1. chromium diselenide (CrSe2) in P-3m1: r²SCAN+rVV10 net magnetization 0.77 μB/atom